Calculated properties

* Sr2Zn3F10 [C2/m]: r2SCAN energy spacing of the two uppermost valence bands 0.00 eV